First-principles data

| Formula | Symmetry | System | Method | Remark | Result |
|---|---|---|---|---|---|
| amorphous InGaZnO_x (In/Ga/Zn molar ratio 1/3/6) | - | Zn atom (bonded to 3 O; 1.44 Å from the defect) at an O vacancy with one H 4.2 Å away (charge -1; as H on metal; the missing O was bonded to 1 Ga and 3 Zn; the metals nearest to the vacant site are Zn at 1.4 Å, Zn at 1.4 Å, Zn at 1.6 Å, Zn at 3.4 Å and Zn at 3.4 Å) | r2SCAN | such values missed their lab check; a learned potential made the glass; metals trap two of the electrons, and in HSE06 such forms are almost never as stable as charge +1 | quadrupole coupling C_Q of ⁶⁷Zn 21.4 MHz; field-gradient asymmetry η 0.70 |
| quartz (silicon(IV) oxide) | P3_221, trigonal | F–Zr defect pair (FO–ZrSi), charge 0, spin 1/2, about C1 symmetry, nucleus: O with 2 Si at 1.62 Å, 3.32 Å from the atom with the most spin | PBEsol on HSE06 geometries | this charge is never the stable one | isotropic ¹⁷O hyperfine coupling a -11.9 MHz; axial ¹⁷O hyperfine coupling b (A∥ = a + 2b) -0.91 MHz; quadrupole coupling eQVzz/h of ¹⁷O -5.03 MHz; net spin on the atom (in its Voronoi cell) 0.026 electrons |
| low-density amorphous structure of InGaZnO4 at 4.75 grams per cubic centimetre | - | O atom (of those within 4 Å) whose 1s level changes most at an O vacancy holding one H (charge -1; with two electrons trapped on metals) | HSE06 on r²SCAN geometries | such values missed their lab check; a learned potential made the glass; most sites may ionize in a larger cell; some sites aren't minima in HSE06; some sites include a lasting rearrangement of the glass; most sites are probably less stable than at charge +1 | size of the quadrupole coupling C_Q of ¹⁷O (mean over 26 sites) 4.34 MHz; size of the quadrupole coupling C_Q of ¹⁷O (lowest of 26 sites) 1.64 MHz; size of the quadrupole coupling C_Q of ¹⁷O (highest of 26 sites) 6.87 MHz; scatter (1σ) of the size of the quadrupole coupling C_Q of ¹⁷O (over 26 sites) 1.44 MHz; size of the quadrupole coupling C_Q of ¹⁷O (mean over the 3 sites where it's bonded to 2 In and 1 Ga) 5.16 MHz |
| amorphous In-Zn mixed oxide with a molar In-to-Zn ratio of 1:3 | - | Zn atom (neighbours O at 1.85, 1.87 and 2.04 Å; nearest metal Zn at 2.87 Å; 2.71 Å from the defect) at an O vacancy holding one H (charge 0; as H on metal; the missing O was bonded to 4 Zn; nearest metals Zn at 1.9 Å, Zn at 2.1 Å, Zn at 2.1 Å, Zn at 2.7 Å and Zn at 3.3 Å) | HSE06 on r²SCAN geometries | not checked against measurements; a learned potential made the glass; the structure isn't a minimum in HSE06; it may ionize in a larger cell; the isotropic part lacks core polarization; this form is never the stable one in HSE06 | isotropic ⁶⁷Zn hyperfine coupling 110 MHz; principal ⁶⁷Zn hyperfine value (smallest in size) 100 MHz; principal ⁶⁷Zn hyperfine value (middle in size) 104 MHz; principal ⁶⁷Zn hyperfine value (largest in size) 125 MHz |
| N2/Mo(110) with 2.3 acac nm⁻² preadsorbed | - | 1.75 nm² cell, acac: acetylacetonate | r²SCAN+rVV10//rev-vdW-DF2 | the same calculation in rev-vdW-DF2 missed its lab check on clean surfaces; the layer rearranges into a higher form than its reference, and a lower one may exist; the layer has a lower arrangement that the search missed | adsorption energy (negative if bound) -1.50 eV |
| amorphous Ga-Zn oxide (Ga:Zn = 1:1) | - | O atom (bonded to 2 Ga and 1 Zn; 3.02 Å from the defect) at an O vacancy holding two H (charge +2; as one H on metal and a hydroxyl; the missing O was bonded to 2 Ga and 1 Zn; nearest metals Ga at 1.8 Å, Zn at 2.2 Å, Ga at 2.9 Å, Zn at 3.1 Å and Ga at 3.2 Å) | r2SCAN | not checked against measurements; a learned potential made the glass; without the cell's charged background, about 0.2 eV higher per unit of positive charge; with the core hole its sign may differ | initial-state O 1s binding-energy shift (relative to its element's mean in the defect-free film) 0.19 eV; initial-state O 1s binding-energy shift (relative to the same atom without the defect) 0.18 eV |
| In–P bond oxidation in In(OH)2(H2O)-PH2 (InP cluster model) by aqueous H2O2 | - | 3 additional explicit water molecules, 1 M etchant, stepwise oxidation | ωB97M-V/C-PCM//B3LYP-D4 | this method missed its lab check; B3LYP-D4 and ωB97M-V disagree, so the saddle may be misplaced; probably too high, as this functional overestimates saddles with a long O-O bond; the metal has fewer neighbors than in many solids, so may react far more easily than its film; the metal may hold too few waters; ωB97M-V's barriers on metals are below measured ones | log10 of the Eyring rate per bond in s⁻¹ (25 °C, 1 mol/L of etchant) -10.1 |
| amorphous InGaZnO_x (In/Ga/Zn molar ratio 3/2/1) | - | In atom (bonded to 5 O at 2.05 to 2.18 Å), quenched structure 6, no defects | r²SCAN with semicore states | such values missed their lab check, which had only other elements; a learned potential made the glass | quadrupole coupling C_Q of ¹¹⁵In 162 MHz |